DFT results

* CdHgTe$_2$ (P2$_1$/c), neutral point defect V$_\text{Te}$ (site 2 of 2), 32-atom simulation cell, with respect to the elemental phases: HSE06+D3(BJ) (remark: doubtful: it includes the strain energy of another functional's geometry) formation energy 1.9 eV
* Y$_8$Ge$_5$S (I$\bar{4}$), neutral point defect V$_\text{Y}$ (3-fold site), 28-atom simulation cell, with respect to the elemental phases: DFT-HSE06 (remark: doubtful: it includes the strain energy of another functional's geometry) formation energy 1.7 eV
* V2Sn2S3Se5, neutral S vacancy (site 1 of 3) in a sheet, 36-atom cell, from the pure elements: SevenNet-0 (machine-learned potential) formation energy 1.2 eV
* MgCoB (P4/nmm), neutral Co-on-B antisite, 24-atom cell, from the pure elements: DFT-r2SCAN formation energy 2.5 eV
* Pd$_6$CuZn$_2$ (Fmmm), neutral point defect V$_\text{Zn}$, 27-atom simulation cell, with respect to the elemental phases: PET-OMat-S (machine-learned potential) formation energy 2.4 eV
* Ti2ZnAl (P4/mmm), neutral Ti vacancy, 32-atom cell, from the pure elements: DFT-HSE06 (remark: doubtful: it includes the strain energy of another functional's geometry) formation energy 1.9 eV
* BaMg$_2$InGa (I4mm), neutral point defect C$_\text{i}$, 25-atom simulation cell, with respect to the elemental phases: SevenNet-0 (machine-learned potential) formation energy 1.8 eV
* ScTiCu4In2 (P4/mmm), neutral In vacancy (site 1 of 2), 32-atom cell, from the pure elements: SevenNet-l3i5 (machine-learned potential) formation energy 1.7 eV